mBEEF predicts that Zr3Hf [Pmm2, no. 25] has a density of states within about 0.4 eV of the Fermi energy of 1.021 states/eV per atom.
r2SCAN+SOC gives Zn4AgLa2Ge3 [P-4m2, no. 115] a density of states within about 0.4 eV of the Fermi energy of 0.260 states/eV per atom.
DFT-PBEsol gives CsCl-type GaRh a density of states within about 0.4 eV of the Fermi energy of 0.449 states/eV per atom.
DFT-PBEsol predicts that Pd on the In site (PdIn) in Ni3Sn-type InNi3 (1 in 6) has a density of states within about 0.4 eV of the Fermi energy of 1.268 states/eV per atom, a spin polarization near the Fermi level of -25.02 %, a M_tot per cell of 4.309 μB and a largest on-site spin moment of 0.273 μB.
DFT (LDA) gives a neutral La vacancy in CaMgLaAg [P4mm] (32-atom cell) a density of states within about 0.4 eV of the Fermi energy of 0.860 states/eV per atom.
BLYP predicts that neutral N at an interstitial site (N_i) in InCuNi4 [F-43m, no. 216] (24-atom cell) (remark: not the ground state; doubtful) has a density of states within about 0.4 eV of the Fermi energy of 0.954 states/eV per atom.
GAM gives As substituting for N in SrNiSiN [P4/nmm] (1 in 8) a density of states within about 0.4 eV of the Fermi energy of 0.376 states/eV per atom.
DFT (LDA) predicts that Ca2MgAu4Ga3 [P-4m2] has a density of states within about 0.4 eV of the Fermi energy of 0.444 states/eV per atom.
DFT-PBEsol predicts that Tl on the In site (TlIn) in Ga2In2Mg7 [C2/m, no. 12] (1 in 6) has a density of states within about 0.4 eV of the Fermi energy of 0.364 states/eV per atom.
DFT-PBEsol gives Pb on the Al site (PbAl) in AlPd2La5 [Fmmm, no. 69] (1 in 4) a density of states within about 0.4 eV of the Fermi energy of 1.207 states/eV per atom.
DFT-r2SCAN gives copper aluminate spinel a density of states within about 0.4 eV of the Fermi energy of 0.425 states/eV per atom, a spin polarization near the Fermi level of -96.70 % and a largest on-site spin moment of 0.668 μB.
DFT-HSE06 gives a neutral vacant Nb site (VNb) in Co5MoWNb [Amm2, no. 38] (32-atom cell) a density of states within about 0.4 eV of the Fermi energy of 0.497 states/eV per atom, a spin polarization near the Fermi level of -2.14 %, a M_tot per cell of 30.59 μB and a largest on-site spin moment of 1.914 μB.
DFT-PBEsol predicts that Ni on the Pd site (NiPd) in PtPdCaGe2 [I-4m2, no. 119] (1 in 5) has a density of states within about 0.4 eV of the Fermi energy of 0.513 states/eV per atom.
DFT-r2SCAN predicts that Zn8Ag2AuCu3 [Pm, no. 6] has a density of states within about 0.4 eV of the Fermi energy of 0.233 states/eV per atom.
DFT-PBEsol predicts that a neutral vacant Tb site (VTb) in CuTbSi [P6_3/mmc, no. 194] (24-atom cell) has a density of states within about 0.4 eV of the Fermi energy of 2.219 states/eV per atom, a spin polarization near the Fermi level of -78.26 %, a M_tot per cell of 42.99 μB and a largest on-site spin moment of 5.973 μB.
DFT-PBEsol predicts that As on the O site (AsO) in iron(II) molybdate (FeMoO4) [F-43m, no. 216] (1 in 16) has a density of states within about 0.4 eV of the Fermi energy of 0.404 states/eV per atom, a spin polarization near the Fermi level of -82.05 %, a M_tot per cell of 17 μB and a largest on-site spin moment of 3.316 μB.